Calculated properties

[r²SCAN] zinc-blende GeSi, Sr on the Si site (Sr_Si), ordered model, neutral, Sr relaxed off the site, like an interstitial beside a vacancy (remark: rough, as its electronic state depends on the k-points): Sr off-centering distance d_off = 1.02 Å